Simulation summary

amorphous InGaZnO4 cooled from the melt at 3 K/ps, O atom (bonded to 1 In and 2 Ga; 2.84 Å from the defect) at an O vacancy (charge +2; the missing O was bonded to 2 In, 1 Ga and 1 Zn; nearest metals In at 2.0 Å, Zn at 2.1 Å, Ga at 2.3 Å, In at 2.8 Å and In at 2.8 Å) by HSE06 on r2SCAN geometries (remark: such values missed their lab check; a learned potential made the glass; includes a lasting rearrangement of the glass) -> ¹⁷O quadrupole coupling constant (C_Q) 6.16 MHz